Calculated properties

Task: estimate the PBEsol result for chalcopyrite zinc germanium diarsenide (+2.4% (001) biaxial strain).
Answer: lowest zone-centre optic mode frequency (negative when imaginary) 67.45 cm-1

Q: What does r2SCAN+rVV10 give for trigonal Ge2NiF6 (space group P-3, #147) (remark: doubtful)?
A: The lowest zone-centre optic mode frequency (negative when imaginary) is 56.27 cm-1.

Task: estimate the r²SCAN result for rhombohedral Ni3Zn3Al (space group R-3m, #166).
Answer: mass density 7.340 g/cm3, nearest-neighbor distance averaged over all atoms 2.445 Å, unit cell dimension a 7.981 Å, unit-cell parameter c 4.911 Å and average of the 6 shortest interatomic distances from the Al site 2.445 Å

Q: What does SevenNet-l3i5 (machine-learned potential) give for trigonal Sb2Al2N3P (space group P3m1, #156) (remark: doubtful: it relaxed to a cell whose proportions differ from the given one's by over 8%)?
A: The ΔE_f is -0.40 eV/atom.